Computed values

At the DFT-PBEsol level, substitutional manganese on the platinum site in alpha-diplatinum silicide (1 in every 16 substituted) shows a D(E) averaged from about 0.4 eV below to about 0.4 eV above EF of 0.313 states/eV per atom.
According to HSE12s, orthorhombic SrCaAuSi3 [Fmmm, no. 69] has a D(E) averaged from about 0.4 eV below to about 0.4 eV above EF of 0.151 states/eV per atom.
According to DFT (LDA), substitutional scandium on the titanium site in cubic TiPtCu4 [F-43m, no. 216] (1 in every 4 substituted) has a D(E) averaged from about 0.4 eV below to about 0.4 eV above EF of 0.504 states/eV per atom.
According to DFT-r2SCAN, monoclinic Ag2AlGaTe4 [Pc, no. 7] has a D(E) averaged from about 0.4 eV below to about 0.4 eV above EF of 0.084 states/eV per atom and an E_mix (ref. AgAlTe2 and AgGaTe2, both Pmn21) of 0.018 meV/atom.
At the BEEF-vdW level, orthorhombic Ba2MgCu3Sb4 [C222, no. 21] shows a D(E) averaged from about 0.4 eV below to about 0.4 eV above EF of 0.163 states/eV per atom.
At the DFT-HSE06 level, substitutional beryllium on the magnesium site in AlB2-type magnesium diboride [P6/mmm, no. 191] (1 in every 24 substituted) shows a D(E) averaged from about 0.4 eV below to about 0.4 eV above EF of 0.170 states/eV per atom.
At the MS-B86bl level, trigonal RhSn [P-3m1, no. 164] shows a D(E) averaged from about 0.4 eV below to about 0.4 eV above EF of 0.414 states/eV per atom.
According to DFT-r2SCAN, Sr5Tl3 [Fmmm] has a D(E) averaged from about 0.4 eV below to about 0.4 eV above EF of 1.018 states/eV per atom.